Simulation summary

CdZn2Se3 [Cc] by HSE06 hybrid DFT → calculated band-gap energy 2.07 eV
Y₂AgTe [Cmcm] by HSE06 hybrid DFT → calculated band-gap energy 0.00 eV